DFT results

With r2SCAN, we obtain for CsGaCr2O8 (C2/m) an electron density of states mass of 8.3 m_e, an effective density of conduction states at 300 K of 6e+20 per cm³, a distance to the next conduction band of 0.23 eV, a hole mass of 3.6 m_e, a hole density of states mass of 5.3 m_e and an effective density of valence states at 300 K of 3.1e+20 per cm³.

With r2SCAN, we obtain for tetragonal zinc tetrafluoroberyllate (No. 82) an electron density of states mass of 0.72 m_e, an effective density of conduction states at 300 K of 1.5e+19 per cm³, a hole mass of 17 m_e, a hole density of states mass of 26 m_e, an effective density of valence states at 300 K of 3.3e+21 per cm³ and a distance to the next valence band of 0.06 eV.

With r2SCAN, we obtain for Na2TbHoS4 (P2/m) an electron density of states mass of 1.2 m_e, an effective density of conduction states at 300 K of 3.2e+19 per cm³, a distance to the next conduction band of 0.01 eV, a hole mass of 1.0 m_e, a hole density of states mass of 2.0 m_e and an effective density of valence states at 300 K of 7.2e+19 per cm³.

With r2SCAN+rVV10, we obtain for triclinic C7H10B2O5 (No. 2) an electron density of states mass of 5.0 m_e, an effective density of conduction states at 300 K of 2.8e+20 per cm³, a distance to the next conduction band of 0.18 eV, a hole mass of 3.0 m_e, a hole density of states mass of 5.1 m_e and an effective density of valence states at 300 K of 2.8e+20 per cm³.

Calculations on rhombohedral potassium hexafluoroiridate(V) (No. 148) with r2SCAN yield an electron density of states mass of 26 m_e, an effective density of conduction states at 300 K of 3.4e+21 per cm³, a distance to the next conduction band of its spin of 0.00 eV, a hole density of states mass of 29 m_e, an effective density of valence states at 300 K of 4e+21 per cm³ and a distance to the next valence band of its spin of 0.48 eV.

With r2SCAN+U, we obtain for monoclinic CaLaTi2O6 (calcium lanthanum titanium oxide) (No. 3) an electron density of states mass of 2.5 m_e, an effective density of conduction states at 300 K of 9.7e+19 per cm³, a distance to the next conduction band of its spin of 0.00 eV, a hole mass of 2.3 m_e, a hole density of states mass of 4.3 m_e and an effective density of valence states at 300 K of 2.2e+20 per cm³.

With r2SCAN, we obtain for monoclinic SrCrThN4 (strontium chromium thorium nitride) (No. 11) an electron density of states mass of 3.2 m_e, an effective density of conduction states at 300 K of 1.4e+20 per cm³, a distance to the next conduction band of 0.24 eV, a hole mass of 2.2 m_e, a hole density of states mass of 7.3 m_e and an effective density of valence states at 300 K of 4.9e+20 per cm³.

Calculations on cubic Rb2ZnSnF6 (rubidium zinc tin fluoride) (No. 225) with r2SCAN yield an electron density of states mass of 1.8 m_e, an effective density of conduction states at 300 K of 6.2e+19 per cm³, a distance to the next conduction band of 1.33 eV, a hole mass of 1.1 m_e, a hole density of states mass of 3.3 m_e and an effective density of valence states at 300 K of 1.5e+20 per cm³.

Calculations on rhombohedral KVSe2 (potassium vanadium selenide) (No. 166) with r2SCAN yield an electron density of states mass of 4.9 m_e, an effective density of conduction states at 300 K of 2.8e+20 per cm³, a distance to the next conduction band of its spin of 1.44 eV, a distance to the conduction bottom of the other spin of 1.00 eV, a hole mass of 2.2 m_e and a hole density of states mass of 4.4 m_e.

Calculations on KSr3IrO6 (R-3c) with r2SCAN yield an electron density of states mass of 11 m_e, an effective density of conduction states at 300 K of 9.2e+20 per cm³, a distance to the next conduction band of its spin of 0.00 eV, a hole mass of 2.3 m_e, a hole density of states mass of 2.2 m_e and an effective density of valence states at 300 K of 8e+19 per cm³.

Calculations on rhombohedral LaSrAsSe (No. 160) with r2SCAN+rVV10 yield an electron density of states mass of 0.98 m_e, an effective density of conduction states at 300 K of 2.4e+19 per cm³, a distance to the next conduction band of 1.77 eV, a hole mass of 0.86 m_e, a hole density of states mass of 1.3 m_e and an effective density of valence states at 300 K of 3.8e+19 per cm³.

Calculations on orthorhombic Ca2PF (No. 59) with r2SCAN yield an electron density of states mass of 0.61 m_e, an effective density of conduction states at 300 K of 1.2e+19 per cm³, a distance to the next conduction band of 0.24 eV, a hole mass of 0.46 m_e, a hole density of states mass of 1.7 m_e and an effective density of valence states at 300 K of 5.6e+19 per cm³.

With r2SCAN+rVV10, we obtain for monoclinic zirconium tetrabromide (No. 13) an electron density of states mass of 7.9 m_e, an effective density of conduction states at 300 K of 5.6e+20 per cm³, a distance to the next conduction band of 0.00 eV, a hole mass of 2.0 m_e, a hole density of states mass of 3.5 m_e and an effective density of valence states at 300 K of 1.7e+20 per cm³.

Calculations on Cs3Pa2UAs6 (C2/m) with r2SCAN+rVV10 yield an electron density of states mass of 13 m_e, an effective density of conduction states at 300 K of 1.1e+21 per cm³, a distance to the next conduction band of its spin of 0.00 eV, a hole mass of 2.2 m_e, a hole density of states mass of 4.7 m_e and an effective density of valence states at 300 K of 2.6e+20 per cm³.

With r2SCAN+rVV10, we obtain for tetragonal MgGaAlTe4 (magnesium gallium aluminum telluride) (No. 82) an electron density of states mass of 0.36 m_e, an effective density of conduction states at 300 K of 5.5e+18 per cm³, a distance to the next conduction band of 0.83 eV, a hole mass of 0.92 m_e, a hole density of states mass of 2.8 m_e and an effective density of valence states at 300 K of 1.2e+20 per cm³.

Calculations on monoclinic Li2Sr2UTe5 (lithium strontium uranium telluride) (No. 12) with r2SCAN+rVV10 yield an electron density of states mass of 6.1 m_e, an effective density of conduction states at 300 K of 3.8e+20 per cm³, a distance to the next conduction band of its spin of 0.40 eV, a hole mass of 0.96 m_e, a hole density of states mass of 1.5 m_e and an effective density of valence states at 300 K of 4.7e+19 per cm³.

Calculations on tetragonal Li2BaPaF8 (lithium barium protactinium fluoride) (No. 82) with r2SCAN yield an electron density of states mass of 25 m_e, an effective density of conduction states at 300 K of 3.1e+21 per cm³, a distance to the next conduction band of its spin of 0.15 eV, a distance to the conduction bottom of the other spin of 0.66 eV, a hole density of states mass of 25 m_e and an effective density of valence states at 300 K of 3.2e+21 per cm³.

Calculations on monoclinic CsK2AlO3 (cesium potassium aluminum oxide) (No. 12) with r2SCAN yield an electron density of states mass of 0.44 m_e, an effective density of conduction states at 300 K of 7.2e+18 per cm³, a distance to the next conduction band of 1.60 eV, a hole mass of 5.3 m_e, a hole density of states mass of 5.6 m_e and an effective density of valence states at 300 K of 3.3e+20 per cm³.

With r2SCAN+rVV10, we obtain for Li2CaHfCl8 (P-1) an electron density of states mass of 3.3 m_e, an effective density of conduction states at 300 K of 1.5e+20 per cm³, a distance to the next conduction band of 0.29 eV, a hole mass of 5.2 m_e, a hole density of states mass of 5.4 m_e and an effective density of valence states at 300 K of 3.2e+20 per cm³.

With r2SCAN+rVV10, we obtain for monoclinic CuAl5Te8 (copper aluminum telluride) (No. 5) an electron density of states mass of 0.41 m_e, an effective density of conduction states at 300 K of 6.5e+18 per cm³, a distance to the next conduction band of 0.29 eV, a hole mass of 0.75 m_e, a hole density of states mass of 1.7 m_e and an effective density of valence states at 300 K of 5.3e+19 per cm³.

Calculations on cubic Sr4Sb6O19 (No. 197) with r2SCAN yield an electron density of states mass of 0.39 m_e, an effective density of conduction states at 300 K of 6.2e+18 per cm³, a distance to the next conduction band of 2.26 eV, a hole mass of 34 m_e, a hole density of states mass of 38 m_e and an effective density of valence states at 300 K of 5.8e+21 per cm³.

With r2SCAN+U, we obtain for rhombohedral RbNa2CeF6 (rubidium sodium cerium fluoride) (No. 146) an electron density of states mass of 39 m_e, an effective density of conduction states at 300 K of 6.1e+21 per cm³, a distance to the next conduction band of its spin of 0.00 eV, a distance to the conduction bottom of the other spin of 0.52 eV, a hole density of states mass of 36 m_e and an effective density of valence states at 300 K of 5.5e+21 per cm³.

Calculations on orthorhombic KPd2F5 (potassium palladium fluoride) (No. 62) with r2SCAN yield an electron density of states mass of 16 m_e, an effective density of conduction states at 300 K of 1.6e+21 per cm³, a distance to the next conduction band of its spin of 0.00 eV, a hole mass of 2.4 m_e, a hole density of states mass of 5.1 m_e and an effective density of valence states at 300 K of 2.9e+20 per cm³.

With r2SCAN, we obtain for trigonal BiPaMoO6 (bismuth protactinium molybdenum oxide) (No. 163) an electron density of states mass of 10 m_e, an effective density of conduction states at 300 K of 7.9e+20 per cm³, a distance to the next conduction band of its spin of 0.59 eV, a hole mass of 15 m_e, a hole density of states mass of 11 m_e and an effective density of valence states at 300 K of 8.7e+20 per cm³.

With r2SCAN, we obtain for monoclinic La2GeS5 (No. 14) an electron density of states mass of 2.5 m_e, an effective density of conduction states at 300 K of 9.8e+19 per cm³, a distance to the next conduction band of 0.00 eV, a hole mass of 1.1 m_e, a hole density of states mass of 1.6 m_e and an effective density of valence states at 300 K of 5e+19 per cm³.

Calculations on cubic Fr2RbMoF6 (francium rubidium molybdenum fluoride) (No. 225) with r2SCAN+U yield an electron density of states mass of 0.26 m_e, an effective density of conduction states at 300 K of 3.3e+18 per cm³, a distance to the next conduction band of its spin of 1.25 eV, a distance to the conduction bottom of the other spin of 0.14 eV, a hole mass of 40 m_e and a hole density of states mass of 32 m_e.

With r2SCAN+U, we obtain for monoclinic vanadium(III) phosphate (No. 9) an electron density of states mass of 14 m_e, an effective density of conduction states at 300 K of 1.3e+21 per cm³, a distance to the next conduction band of its spin of 0.00 eV, a distance to the conduction bottom of the other spin of 1.22 eV, a hole mass of 3.2 m_e and a hole density of states mass of 3.0 m_e.

Calculations on La3TaO7 (P-1) with r2SCAN yield an electron density of states mass of 2.7 m_e, an effective density of conduction states at 300 K of 1.1e+20 per cm³, a distance to the next conduction band of 0.17 eV, a hole mass of 6.9 m_e, a hole density of states mass of 9.5 m_e and an effective density of valence states at 300 K of 7.4e+20 per cm³.

With r2SCAN+U+rVV10, we obtain for rhombohedral Na2CaMnBr6 (sodium calcium manganese bromide) (No. 146) an electron density of states mass of 17 m_e, an effective density of conduction states at 300 K of 1.7e+21 per cm³, a distance to the next conduction band of its spin of 0.02 eV, a hole mass of 27 m_e, a hole density of states mass of 22 m_e and an effective density of valence states at 300 K of 2.6e+21 per cm³.

Calculations on monoclinic NaTl2YF6 (sodium thallium yttrium fluoride) (No. 12) with r2SCAN yield an electron density of states mass of 0.56 m_e, an effective density of conduction states at 300 K of 1e+19 per cm³, a distance to the next conduction band of 1.19 eV, a hole mass of 2.4 m_e, a hole density of states mass of 9.2 m_e and an effective density of valence states at 300 K of 7e+20 per cm³.

With r2SCAN+rVV10, we obtain for monoclinic BiAsO3 (No. 11) an electron density of states mass of 0.74 m_e, an effective density of conduction states at 300 K of 1.6e+19 per cm³, a distance to the next conduction band of 1.22 eV, a hole mass of 1.8 m_e, a hole density of states mass of 2.4 m_e and an effective density of valence states at 300 K of 9.3e+19 per cm³.

With r2SCAN+rVV10, we obtain for monoclinic Na3La2NpTe6 (sodium lanthanum neptunium telluride) (No. 12) an electron density of states mass of 1.2 m_e, an effective density of conduction states at 300 K of 3.5e+19 per cm³, a distance to the next conduction band of its spin of 0.00 eV, a hole mass of 3.3 m_e, a hole density of states mass of 3.0 m_e and an effective density of valence states at 300 K of 1.3e+20 per cm³.